Simulation summary

[DFT-PBE] tetragonal TiCoNiSi6(100) surface in I4mm, tetragonal, 7.3 Å thick layer: near-Fermi-level density of states (DOS, window half-width ≈ 0.2 eV) = 0.427 states/eV per atom
[DFT-r2SCAN] orthorhombic copper germanium selenide in Imm2, orthorhombic: near-Fermi-level density of states (DOS, window half-width ≈ 0.2 eV) = 0.128 states/eV per atom
[DFT-r2SCAN] Ru2PtNi in P4mm: near-Fermi-level density of states (DOS, window half-width ≈ 0.2 eV) = 1.206 states/eV per atom, mean Fermi speed = 3.842 10⁵ m/s
[DFT-r2SCAN] Hf6Al2CN in C2/m: near-Fermi-level density of states (DOS, window half-width ≈ 0.2 eV) = 0.465 states/eV per atom
[revPBE] face-centered cubic palladium(111) surface, 4.6 Å thick layer: near-Fermi-level density of states (DOS, window half-width ≈ 0.2 eV) = 2.418 states/eV per atom
[DFT-PBE] ordered In0.5Ga0.5Bi, (001)-cut slab, with a thickness of about 15 Å (remark: doubtful): near-Fermi-level density of states (DOS, window half-width ≈ 0.2 eV) = 0.362 states/eV per atom
[DFT (LDA)] hcp elemental silver in P63/mmc, hexagonal: near-Fermi-level density of states (DOS, window half-width ≈ 0.2 eV) = 0.290 states/eV per atom
[DFT-PBEsol] tetragonal PtNiAl2(110) surface in P4/mmm, tetragonal, 6.3 Å thick layer: near-Fermi-level density of states (DOS, window half-width ≈ 0.2 eV) = 0.473 states/eV per atom
[DFT-PBE] orthorhombic Fe3Co(010) surface in Cmmm, orthorhombic, 6.0 Å thick layer: near-Fermi-level density of states (DOS, window half-width ≈ 0.2 eV) = 0.917 states/eV per atom, spin polarization near the Fermi level = -60.25 %, maximum local spin moment = 2.728 μB
[vdW-DF-cx] TiMoTe4 in Pmn21, sheet, 1 layer: near-Fermi-level density of states (DOS, window half-width ≈ 0.2 eV) = 0.788 states/eV per atom
[DFT-r2SCAN] ordered Zr0.5Ti0.5Si, (100)-cut slab, roughly 10 angstroms thick, using the ordered phase's crystallographic axes, outermost zirconium atoms replaced by hafnium: near-Fermi-level density of states (DOS, window half-width ≈ 0.2 eV) = 0.530 states/eV per atom
[revPBE] rock-salt hafnium mononitride(001) surface, 6.8 Å thick layer: near-Fermi-level density of states (DOS, window half-width ≈ 0.2 eV) = 0.338 states/eV per atom
[rev-vdW-DF2] rhombohedral CuTiO2(11-20) surface in R-3m, rhombohedral, 8.7 Å thick layer: near-Fermi-level density of states (DOS, window half-width ≈ 0.2 eV) = 0.523 states/eV per atom
[DFT-PBE] rock-salt lutetium monoselenide(110) surface, 5.9 Å thick layer: near-Fermi-level density of states (DOS, window half-width ≈ 0.2 eV) = 0.606 states/eV per atom
[BLYP] cubic titanium dihydride: near-Fermi-level density of states (DOS, window half-width ≈ 0.2 eV) = 0.589 states/eV per atom, mean Fermi speed = 1.890 10⁵ m/s
[DFT-PBE] Ta2VC3 in Immm: near-Fermi-level density of states (DOS, window half-width ≈ 0.2 eV) = 0.416 states/eV per atom
[DFT-r2SCAN] tungsten carbide, (11-20)-cut slab, with a thickness of about 9 Å: near-Fermi-level density of states (DOS, window half-width ≈ 0.2 eV) = 0.429 states/eV per atom
[DFT-PBEsol] L12 MnPt3 in Pm-3m, cubic: near-Fermi-level density of states (DOS, window half-width ≈ 0.2 eV) = 0.816 states/eV per atom, spin polarization near the Fermi level = 29.80 %, maximum local spin moment = 3.705 μB [expt.: ordered moment = 3.6 μB (for Mn)]
[DFT-r2SCAN] monoclinic cobalt monogermanide in C2/m, monoclinic: near-Fermi-level density of states (DOS, window half-width ≈ 0.2 eV) = 0.524 states/eV per atom
[DFT (LDA)] monoclinic TaSnS2Se2 in Pm, monoclinic, atomically thin sheet, 1L: near-Fermi-level density of states (DOS, window half-width ≈ 0.2 eV) = 0.399 states/eV per atom
[DFT-r2SCAN] TiCoSi in Pnma, (001) surface, 10.3 Å film: near-Fermi-level density of states (DOS, window half-width ≈ 0.2 eV) = 0.984 states/eV per atom
[DFT-PBEsol] ScTaGaAl, (110)-cut slab, roughly 7 angstroms thick, using the ordered phase's crystallographic axes, outermost aluminum atoms replaced by zinc: near-Fermi-level density of states (DOS, window half-width ≈ 0.2 eV) = 0.963 states/eV per atom
[DFT-r2SCAN] monoclinic NiCu5(010) surface in C2/m, monoclinic, 3.6 Å thick layer (remark: doubtful): near-Fermi-level density of states (DOS, window half-width ≈ 0.2 eV) = 0.406 states/eV per atom
[WC] FeCo, (110)-cut slab, ca. 10 Å thick, outermost cobalt exchanged for titanium (remark: doubtful): near-Fermi-level density of states (DOS, window half-width ≈ 0.2 eV) = 1.071 states/eV per atom, spin polarization near the Fermi level = -39.70 %, maximum local spin moment = 2.643 μB